Computed values

DFT (r2SCAN) gives Li3Rh2PuS6 [C2/m] an effective hole mass parallel to b of 4.1 m_e, an effective hole mass parallel to a of 4.9 m_e and a hole effective mass perpendicular to the ab plane of 23 m_e. r2SCAN+rVV10 gives In2GeTe4 [I-42m] an imaginary part of the dielectric constant due to interband transitions at 0.5 eV of 0.00, an imaginary part of the dielectric constant due to interband transitions at 0.75 eV of 0.01, an imaginary part of the dielectric constant due to interband transitions at 1 eV of 0.22, an imaginary part of the dielectric constant due to interband transitions at 1.25 eV of 6.2, an imaginary part of the dielectric constant due to interband transitions at 1.5 eV of 6.7 and an imaginary part of the dielectric constant due to interband transitions at 2 eV of 6.2. DFT (r2SCAN) gives sodium disilicate [P21/c] a Bader partial charge averaged over Na sites of 0.89 e, a Bader partial charge averaged over Si sites of 3.33 e and a Bader partial charge averaged over O sites of -1.69 e. r2SCAN+rVV10 gives Rb5H4At [C2/m] a Rb–H nearest-neighbor distance of 2.86 Å and a Rb–At nearest-neighbor distance of 3.67 Å. r2SCAN+U gives Cs3SrPu2Cl9 [P-3m1] a 3p orbital population per Cl atom (occupied states) of 5.6 and a DOS-weighted average of E − E_VBM over occupied Cl 3p states of -5.91 eV. DFT (r2SCAN) predicts that BaNi5Ge3 [Cmcm] has a ρλ along the worst axis of 27.5 ×10⁻¹⁶ Ω m². DFT (r2SCAN) predicts that NiTiSnS3 [P21/m] has a bulk modulus divided by modulus of rigidity of 1.80, a longitudinal elastic wave velocity (vl) of 3.56 km s⁻¹, a speed of sound (transverse waves) of 2.01 km s⁻¹, a Debye sound velocity vD of 2.24 km s⁻¹, a Debye characteristic temperature of 250 K and a minimum phonon thermal conductivity of 0.59 W/m·K. r2SCAN+rVV10 gives TlHg2InCl4 [P1] a convex hull distance ΔE_hull of 110 meV/atom, a cohesion energy of 2.41 eV/atom, a density of 6.10 g cm⁻³ and an E_form (SOC) of -0.905 eV/atom. DFT (r2SCAN) gives NaLi2MnH6 [R3] a Bader partial charge averaged over Na sites of 0.85 e, a Bader partial charge averaged over Li sites of 0.88 e, a Bader partial charge averaged over Mn sites of 0.94 e and a Bader partial charge averaged over H sites of -0.59 e. r2SCAN shifted to the HSE06 gap predicts that LiAg2AsO4 [I-4] has an index of refraction at 589 nm for light polarized perpendicular to the c-axis of 1.98 and a real part of the refractive index for E ∥ c at 589 nm of 1.95. DFT (r2SCAN) predicts that Ru4InSn6 [I-42m] has a calculated energy band gap of 0.00 eV. DFT (r2SCAN) predicts that TlCrOsO6 [P312] has an intraband plasma frequency of 0.98 eV, an rms electron group velocity at EF of 1.15 ×10⁵ m/s, a ρλ of 67.1 ×10⁻¹⁶ Ω m², a min. plasma freq. of 0.96 eV, a maximum plasma frequency of 1.00 eV and a ρλ along the most favorable axis of 65.7 ×10⁻¹⁶ Ω m².